Calculated properties

Crystal & Case & Method & Remark & Result \\
\hline
molybdenum disilicide & (3 3 -2) surface, C11b structure, unreconstructed, vicinal to (110), third lowest-energy edge termination in PBEsol at midway chemical potentials, whose least coordinated atom is Mo with 5 neighbours, with 1 fewer Si atom per period than the crystal and its terraces would have & DFT (PBEsol) & not checked against measurements & surface energy (chemical potentials midway between the pure elements' limits) 2.9 J/m2 \\
a free-standing (10-10) film of 12 cation layers cut from α (corundum, R-3c) Al2O3 & indexed on a 4.8 × 4.8 × 13.0 Å cell, with 2 × (O replaced by 2 Cl) on each face per 62 Å² cell & r2SCAN+rVV10 & not checked against measurements & surface energy (mean of both faces, relative to the crystal and free HCl and H2O at 0 K) 1.6 J/m2; energy relative to the bulk α (corundum, R-3c) phase and free HCl and H2O at 0 K 262.6 meV per cation; energy change from the bare film (per O replaced by 2 Cl, taking up HCl and giving off H2O, negative if favorable) -1.959 eV; magnitude of the difference between its faces' vacuum levels 0.00 eV \\
freestanding (100)-oriented rutile SnO$_2$ (P42/mnm) film 6 cation layers thick & 2×1 cell, with 2 × (O replaced by 2 F) on each face per 30 Å² cell & r2SCAN on r2SCAN+rVV10 geometries & not checked against measurements & surface energy (mean of both faces, relative to the crystal and free HF and H2O at 0 K) -0.3 J/m2; energy relative to the bulk rutile (P42/mnm) phase and free HF and H2O at 0 K -98.6 meV per cation; energy change from the bare film (per O replaced by 2 F, taking up HF and giving off H2O, negative if favorable) -1.674 eV; magnitude of the difference between its faces' vacuum levels 0.00 eV \\
unsupported (10$\bar{1}$0) slab of corundum-type α-Ga$_2$O$_3$ (space group R$\bar{3}$c) containing 13 cation layers & indexed on a 5.0 × 5.0 × 13.4 Å cell, bare & PBEsol on r2SCAN+rVV10 geometries & not checked against measurements & surface energy (mean of both faces) 1.6 J/m2; energy relative to the bulk β (C2/m) phase 282.5 meV per cation; energy of the crystal that it was cut from relative to the bulk β (C2/m) phase 24.7 meV per cation; magnitude of the difference between its faces' vacuum levels 0.00 eV \\
a free-standing (211) film of 5 cation layers cut from antipolar orthorhombic (Pbca) ZrO2 & indexed on a 10.1 × 5.3 × 5.1 Å cell, at +3% biaxial strain, bare & PBEsol on r2SCAN+rVV10 geometries & not checked against measurements; it may have no barrier to the lower form; only metastable & surface energy (mean of both faces, relative to the equally strained crystal) 1.2 J/m2; energy relative to the bulk monoclinic (P21/c) phase without strain 476.7 meV per cation; magnitude of the difference between its faces' vacuum levels 0.00 eV \\
8-cation-layer (11$\bar{2}$0) free-standing slab of La$_2$O$_3$ in the hexagonal P-3m1 phase & indexed on a 3.9 × 3.9 × 6.1 Å cell, with 2 H2O taken up on each face per 41 Å² cell & one-shot HSE06 on r2SCAN+rVV10 orbitals and geometries & the same calculation in r2SCAN+rVV10 missed its lab check & surface energy (mean of both faces, relative to the crystal and free H2O at 0 K) -0.1 J/m2; energy change from the bare film (per H2O taken up, negative if favorable) -1.458 eV \\
a free-standing (111) film of 5 cation layers cut from monoclinic (P21/c) HfO2 & with 3 HCl taken up on each face per 49 Å² cell & r2SCAN+rVV10 & not checked against measurements & surface energy (mean of both faces, relative to the crystal and free HCl at 0 K) 0.1 J/m2; energy relative to the bulk monoclinic (P21/c) phase and free HCl at 0 K 32.3 meV per cation \\